Calculated properties

Task: estimate the PBE result for CeN [Fm-3m].
Answer: spin moment of Ce 0.30 μB

Q: What does revPBE give for Y3Ga5O12 garnet?
A: The lattice constant a is 12.495 Å.
Experimentally, it has a = 12.27 Å (garnet).

Task: estimate the BEEF-vdW result for tetragonal barium manganese arsenide BaMn2As2 [No. 139].
Answer: formation energy -0.74 eV/atom

Q: What does HSEsol give for CeIr2 [Fd-3m]?
A: The spin moment of Ce is 0.99 μB.